First-principles data

When one Pt atom on free-standing pristine monolayer 1T-PtSe2 (where it lands) is calculated with r²SCAN+rVV10 (remark: this method missed its lab check), the vertical distance from the sheet midplane is 2.20 Å.
When the reaction NH3* + O* → NH2* + OH* on Ru(10-15) precovered with 8.9 O per nm² (1.35 nm² cell) is calculated with rev-vdW-DF2 (remark: this method missed its lab check on clean surfaces' barriers; the layer rearranges into a higher form than its reference, and a lower one may exist; the search may have missed a lower arrangement of the layer), the activation energy relative to the separately adsorbed reactants is 1.16 eV, the Ea of the reverse step, with the products adsorbed apart as the reference is 1.21 eV and the ETS(covered) − ETS(clean), both relative to the gas phase is 1.27 eV.
We ran ωB97M-V/C-PCM//B3LYP-D4 on the reaction H2O + Si(OH)(GeH3)(SiH3)2 → Si(OH)2(GeH3)(SiH3) + SiH4 in aqueous solution (undissociated species, c = 1 mol/L, pure H2O as implicit solvent only) (remark: checked against only a few measurements) and found that its free energy of reaction ΔGr (T = 25 °C) is -105.8 kJ mol⁻¹.
When SiF2N(CH3)2* dissociation to SiFN(CH3)2* + F* on Ni-terminated δ-Ni2Si(100) (cell axes ordered b < a < c) is calculated with harmonic transition-state theory on RPBE//rev-vdW-DF2, the log10(kf/s⁻¹) at 200 °C is -0.1, the log10(kf/s⁻¹) at 300 °C is 2.1, the log10(kf/s⁻¹) at 400 °C is 3.6 and the 300 °C reverse rate constant per site at unit coverages, log10(k/s⁻¹) is 8.3.